First-principles data

When the (1 0 0) surface plane of MgTaNbO6 in P-42_1m (film thickness 4.7 Å) is calculated with DFT-PBEsol, the E_vac − E_VBM is 7.99 eV.
When the (11-20) surface of In3GaN3As in P3m1 (3.6 Å film) is calculated with revPBE+D3(BJ), the E_vac − E_VBM is 5.29 eV.
We ran PW91 on the (11-20) surface plane of ZnSiN2 in R3m (film thickness 7.7 Å) and found that its E_vac − E_VBM is 5.42 eV.
We ran DFT-r2SCAN on the (001) surface of rock-salt PbTe in Fm-3m (19.3 Å film) and found that its E_vac − E_VBM is 4.67 eV. As measured, PbTe (Fm-3m) has an ionisation energy of 5 eV (photoemission threshold).
When the (0 1 0) surface plane of β-Ga2Se3 in Cc (film thickness 18.0 Å) is calculated with HSE06@PBE, the E_vac − E_VBM is 6.01 eV.
When the (010) surface of LiAsSe2 in Cc (8.1 Å film) is calculated with PW91, the E_vac − E_VBM is 5.29 eV.
We ran HSEsol on a sheet of Hf2TeSeS2 and found that its E_vac − E_VBM is 5.95 eV.
We ran HSE03 on a (110)-oriented film of InAs (with a thickness of about 9 Å) and found that its E_vac − E_VBM is 5.17 eV.
When a two-dimensional crystal of ScBiSb2Te6 is calculated with DFT-PBE (remark: doubtful), the E_vac − E_VBM is 5.32 eV.
We ran DFT-PBEsol on the (010) surface of In3Al2P4Sb in Cm (8.2 Å film) and found that its E_vac − E_VBM is 5.28 eV.
We ran DFT-HSE06 on a two-dimensional crystal of GeSb2Se2Te2 in R3m (2-layer-thick film) (remark: doubtful: the step to a band edge, which was taken from another method's bands, may not hold here) and found that its E_vac − E_VBM is 4.77 eV.
When the (1 0 0) surface plane of In2GaN3 in Cmc2_1 (film thickness 5.2 Å) is calculated with DFT-PBEsol, the E_vac − E_VBM is 4.98 eV.